an optimally tuned hybrid (PBE-based) gives α-aluminum(III) oxide (space group R$\bar{3}$c) a calculated difference between the minimum direct gap and the fundamental gap with the optimally tuned hybrid functional of 0.00 eV, a tuned short-range exact-exchange mixing parameter of 35.5 % and a second central moment of the Wannier function used in the tuning procedure of 0.83 Å².